Calculated properties

CuLi2N (P6/mmm) was studied in HSE06 with spin-orbit coupling, where its excess of the least direct gap over the band gap with spin-orbit coupling in HSE06 equals 0.56 eV.